Simulation summary

| Crystal | Space group | System | Functional | Result |
|---|---|---|---|---|
| Zr$_2$SrBaO$_6$ | Pmm2 | -1.5% uniaxial strain along [010], other dimensions held | MACE-MPA-0 (machine-learned potential) | total energy per atom referenced to zero strain 3.161 meV per atom; uniaxial normal stress (compression negative) -4.543 GPa |
| W3MoSe8 | Imm2 | -2.25% biaxial strain in the (010) plane, other dimensions held | PBE+D3(BJ) | total energy per atom referenced to zero strain 15.81 meV per atom; mean in-plane stress σ$_∥$ (positive = tensile) -5.842 GPa |
| Sb$_2$Te$_2$Se | - | free-standing 2D crystal, +4% biaxial strain in its plane | PET-OMAD-S (machine-learned potential) | total energy per atom referenced to zero strain 10.50 meV per atom; average in-plane stress (tensile positive) 0.866 N/m |
| ScInO3 | R3c | -1% biaxial strain in the (10-10) plane | MACE-MPA-0 (machine-learned potential) | total energy per atom referenced to zero strain 2.026 meV per atom; mean in-plane stress σ$_∥$ (positive = tensile) -2.587 GPa |
| Cd4SeTe3 | P3m1 | -1% biaxial strain in the (0001) plane | MACE-MPA-0 (machine-learned potential) | total energy per atom referenced to zero strain 1.469 meV per atom; mean in-plane stress σ$_∥$ (positive = tensile) -0.676 GPa |
| Pt$_{10}$SrBa | P6/mmm | -2% biaxial strain in the (0001) plane | PET-MAD-S 1.6 (machine-learned potential) | total energy per atom referenced to zero strain 11.68 meV per atom; mean in-plane stress σ$_∥$ (positive = tensile) -5.141 GPa |
| platinum diselenide (PtSe$_2$) | - | free-standing 2D crystal, +0.5% uniaxial strain in its plane, at right angles to a shortest lattice vector | DFT (PBEsol) | total energy per atom referenced to zero strain 0.173 meV per atom; uniaxial membrane stress (negative in compression) 0.378 N/m |
| macedonite (lead titanate) | - | +2.4% uniaxial strain along [110], other dimensions held | DFT-LDA | total energy per atom referenced to zero strain 6.683 meV per atom; uniaxial normal stress (compression negative) 7.264 GPa |
| CoFeMn | P3m1 | +1.6% uniaxial strain along [11-20] | MEAM (force field) | total energy per atom referenced to zero strain 1.413 meV per atom; uniaxial normal stress (compression negative) 2.358 GPa |
| SnHfO$_4$ | Cmmm | +2.4% uniaxial strain along [001] | PET-MAD-S 1.6+D3(BJ) (machine-learned potential) | total energy per atom referenced to zero strain 7.177 meV per atom; uniaxial normal stress (compression negative) 7.836 GPa |
| SnHgN$_2$ | R3m | -2.4% uniaxial strain along [11-20] | PET-MAD-S 1.6 (machine-learned potential) | total energy per atom referenced to zero strain 2.446 meV per atom; uniaxial normal stress (compression negative) -2.110 GPa |
| LaSb$_2$As$_3$ | P$\bar{6}$m2 | +0.75% biaxial strain in the (10-10) plane | PET-OMAD-S (machine-learned potential) | total energy per atom referenced to zero strain 0.632 meV per atom; mean in-plane stress σ$_∥$ (positive = tensile) 0.562 GPa |
| SnCu$_4$Mg | F$\bar{4}$3m | +2% uniaxial strain along [110], other dimensions held | PET-OMat-S (machine-learned potential) | total energy per atom referenced to zero strain 3.111 meV per atom; uniaxial normal stress (compression negative) 3.305 GPa |
| CoPd2Ni3 | Amm2 | -1.2% biaxial strain in the (001) plane | EAM (force field) | total energy per atom referenced to zero strain 1.562 meV per atom; mean in-plane stress σ$_∥$ (positive = tensile) -1.746 GPa |
| B1 lead selenide | - | -0.5% biaxial strain in the (111) plane | DFT-LDA | total energy per atom referenced to zero strain 0.380 meV per atom; mean in-plane stress σ$_∥$ (positive = tensile) -0.395 GPa |
| Zn$_3$Mg$_2$O$_5$ | Imm2 | +1% biaxial strain in the (010) plane | rigid-ion Morse (force field) | total energy per atom referenced to zero strain 1.550 meV per atom; mean in-plane stress σ$_∥$ (positive = tensile) 2.113 GPa |
| SnHfZn₂O₆ | R3, #146 | -1% biaxial strain in the (0001) plane | DFT (PBEsol) | total energy per atom referenced to zero strain 2.403 meV per atom |
| Cd$_8$Se$_5$Te$_3$ | P3m1 | -1% biaxial strain in the (0001) plane | DFT (PBEsol) | total energy per atom referenced to zero strain 1.716 meV per atom; mean in-plane stress σ$_∥$ (positive = tensile) -0.781 GPa |
| InCsCl$_4$ | P4$_2$/nmc | -2.25% biaxial strain in the (001) plane, other dimensions held | DFT (PBEsol) | total energy per atom referenced to zero strain 3.019 meV per atom; mean in-plane stress σ$_∥$ (positive = tensile) -0.511 GPa |
| 2H-silicon carbide | P6$_3$mc | +1% biaxial strain in the (0001) plane | Tersoff (force field) | total energy per atom referenced to zero strain 3.758 meV per atom; mean in-plane stress σ$_∥$ (positive = tensile) 5.705 GPa |
| Co$_7$Fe | P$\bar{6}$m2 | +1.6% biaxial strain in the (0001) plane | MEAM (force field) | total energy per atom referenced to zero strain 6.484 meV per atom; mean in-plane stress σ$_∥$ (positive = tensile) 5.614 GPa |
| AlSc$_2$Y$_3$N$_6$ | Cm | +1.6% biaxial strain in the (100) plane, other dimensions held | r2SCAN meta-GGA | total energy per atom referenced to zero strain 8.573 meV per atom; mean in-plane stress σ$_∥$ (positive = tensile) 6.767 GPa |
| Mo$_2$W$_2$SSe$_7$ | Cm | +1.5% biaxial strain in the (100) plane, other dimensions held | CHGNet 0.3.0+D3(BJ) (machine-learned potential) | total energy per atom referenced to zero strain 6.838 meV per atom; mean in-plane stress σ$_∥$ (positive = tensile) 3.437 GPa |
| zinc-blende indium phosphide | F$\bar{4}$3m | +2.4% shear strain between [110] and [001] | GFN1-xTB (tight binding) | total energy per atom referenced to zero strain 1.606 meV per atom; shear stress 0.810 GPa |
| rock-salt scandium bismuthide | - | +1% uniaxial strain along [111], other dimensions held | PET-MAD-S 1.6 (machine-learned potential) | total energy per atom referenced to zero strain 0.489 meV per atom; uniaxial normal stress (compression negative) 0.654 GPa |
| zinc-blende ZnTe | - | +2.4% biaxial strain in the (001) plane, other dimensions held | BLYP+D3 | total energy per atom referenced to zero strain 10.42 meV per atom; mean in-plane stress σ$_∥$ (positive = tensile) 2.214 GPa |
| NaNbN2 | R-3m | -1% uniaxial strain along [1-100] | optB88-vdW | total energy per atom referenced to zero strain 1.416 meV per atom; uniaxial normal stress (compression negative) -3.791 GPa |
| HfMg$_4$SiO$_8$ | C2/m | +2% uniaxial strain along [010] | SCAN | total energy per atom referenced to zero strain 2.243 meV per atom; uniaxial normal stress (compression negative) 3.576 GPa |
| In₂GaAlAs₄ | #160 | -0.75% uniaxial strain along [0001] | DFT-LDA | total energy per atom referenced to zero strain 0.507 meV per atom; uniaxial normal stress (compression negative) -0.837 GPa |
| Zn$_2$CdMg$_3$O$_6$ | Cm | +2% biaxial strain in the (001) plane, other dimensions held | SevenNet-0 (machine-learned potential) | total energy per atom referenced to zero strain 7.739 meV per atom; mean in-plane stress σ$_∥$ (positive = tensile) 4.603 GPa |
| GeSi2 | P3m1 | -2.4% biaxial strain in the (11-20) plane, other dimensions held | Tersoff (force field) | total energy per atom referenced to zero strain 17.52 meV per atom; mean in-plane stress σ$_∥$ (positive = tensile) -5.901 GPa |
| Ti$_4$ZrN$_5$ | I4/m | -4.5% uniaxial strain along [100] | GFN1-xTB (tight binding) | total energy per atom referenced to zero strain 20.15 meV per atom; uniaxial normal stress (compression negative) -15.95 GPa |